DFT results

| Compound | Symmetry | System | Method | Remark | Result |
|---|---|---|---|---|---|
| monoclinic HfNbSe₂Te₂ | C2/m, monoclinic | - | rev-vdW-DF2 | - | volume per atom 25.6 Å³ per atom |
| Al2TiO5 | Pnnm | - | HSE | - | volume per atom 11.7 Å³ per atom |
| Pd7Pb | Fm-3m | at 2 GPa | CHGNet 0.3.0 (machine-learned potential) | - | volume per atom 16.1 Å³ per atom |
| rhombohedral Au₂TeBr₆ | R3̄, rhombohedral | - | PBEsol+D3 | doubtful: it includes the strain energy of another functional's geometry | E_f -0.36 eV per atom |